First-principles data

## monoclinic O2Zr(010), 10.5 Å film
LDA results
remark: doubtful: it includes the strain energy of another functional's geometry
surface formation energy: 2.62 J/m2
lab value: O2Zr (monoclinic, P21/c): mean surface energy = 2.9 J/m² (surface enthalpy, hydrated surface, averaged over facets, calorimetry on nanoparticles)

## rutile O2Ti(100), 11.6 Å film
PBE results
surface formation energy: 0.63 J/m2
lab value: O2Ti (rutile, P42/mnm): mean surface energy = 2.2 J/m² (anhydrous surface)

## Fe2Ru(100) [Fmmm], 4.3 Å film
PBEsol results
remark: doubtful: it includes the strain energy of another functional's geometry
surface formation energy: 3.16 J/m2

## NbAlMo [P3m1], (11-20) surface, 4.5 Å film
PBEsol results
surface formation energy: 2.36 J/m2